First-principles data

Mg-Au-Zn compound Mg₆AuZn (#12), Pt incorporated on the Au sublattice, substituted fraction x = 1/4 by GGA-PBEsol => near-Fermi-level density of states (DOS, window half-width ≈ 0.4 eV) 0.346 states/eV per atom
Y-Bi compound Y₄Bi₃ (#220), Sb incorporated on the Bi sublattice, substituted fraction x = 1/12 by optB88-vdW => near-Fermi-level density of states (DOS, window half-width ≈ 0.4 eV) 0.926 states/eV per atom
Sn₃HfS₇Te (#156) by GAM => near-Fermi-level density of states (DOS, window half-width ≈ 0.4 eV) 0.149 states/eV per atom
Zr-Mn-Zn compound ZrMnZn₄ (#216) by HSE06 => near-Fermi-level density of states (DOS, window half-width ≈ 0.4 eV) 0.381 states/eV per atom, DOS spin polarization near EF -45.11 %, max. atomic spin moment ms 3.787 Bohr magnetons
zirconium titanium nitride (ZrTi₂N) (#65), neutral Zr self-interstitial, periodic cell with 36 atoms by LDA => near-Fermi-level density of states (DOS, window half-width ≈ 0.4 eV) 0.656 states/eV per atom
yttrium cobalt phosphide (Y₂Co₁₂P₇) (#174), S incorporated on the P sublattice (site 1 of 3), substituted fraction x = 1/14 by GGA-PBEsol => near-Fermi-level density of states (DOS, window half-width ≈ 0.4 eV) 0.713 states/eV per atom, DOS spin polarization near EF -5.18 %, net μ_spin per cell 8.846 Bohr magnetons, max. atomic spin moment ms 0.652 Bohr magnetons
Ta-Nb-W compound TaNbW₂ (#216), Zr incorporated on the Ta sublattice, 12.5% Zr substitution by r2SCAN+SOC => near-Fermi-level density of states (DOS, window half-width ≈ 0.4 eV) 0.738 states/eV per atom
HfMnInS3 (Cmcm), neutral Mn vacancy, 36-atom cell by r²SCAN (remark: not the ground state) => near-Fermi-level density of states (DOS, window half-width ≈ 0.4 eV) 0.207 states/eV per atom, DOS spin polarization near EF -88.53 %, net μ_spin per cell 21 Bohr magnetons, max. atomic spin moment ms 3.972 Bohr magnetons
Ni₂KSb₂P₂ (#71), Al incorporated on the Ni sublattice, 12.5% Al substitution by revTPSS => near-Fermi-level density of states (DOS, window half-width ≈ 0.4 eV) 0.381 states/eV per atom
hafnium zirconium titanium nitride (HfZrTi₃N₅) (#107), neutral Ti vacancy (site 1 of 3), periodic cell with 50 atoms by HISS => near-Fermi-level density of states (DOS, window half-width ≈ 0.4 eV) 0.278 states/eV per atom
Ti-Ga compound TiGa₆ (#194), neutral Ti-on-Ga antisite defect (site 1 of 2), periodic cell with 28 atoms by r²SCAN (remark: doubtful: the average over energy may be far from the value at the Fermi level itself, and can even change the other way) => near-Fermi-level density of states (DOS, window half-width ≈ 0.4 eV) 0.382 states/eV per atom
francium silver fluoride (Fr₂AgF₆) (#225), neutral Fr vacancy, periodic cell with 36 atoms by r2SCAN-L (remark: doubtful: the average over energy may be far from the value at the Fermi level itself, and can even change the other way) => near-Fermi-level density of states (DOS, window half-width ≈ 0.4 eV) 0.627 states/eV per atom
Ba-Pd-Bi compound BaPd₄Bi₂ (#136), neutral Bi vacancy, periodic cell with 28 atoms by LDA => near-Fermi-level density of states (DOS, window half-width ≈ 0.4 eV) 0.582 states/eV per atom
iron aluminum boride (FeAl₂B₂) (#127) by GGA-PBEsol => near-Fermi-level density of states (DOS, window half-width ≈ 0.4 eV) 0.382 states/eV per atom, max. atomic spin moment ms 0.002 Bohr magnetons, DOS spin polarization near EF 0.26 %
cubic Laves phase Co₂Ti, Ga incorporated on the Co sublattice, 25% Ga substitution by LDA (remark: doubtful: the average over energy may be far from the value at the Fermi level itself, and can even change the other way) => near-Fermi-level density of states (DOS, window half-width ≈ 0.4 eV) 1.303 states/eV per atom
Ca3Ta3WN8 (R-3m) by GGA-PBEsol => near-Fermi-level density of states (DOS, window half-width ≈ 0.4 eV) 0.362 states/eV per atom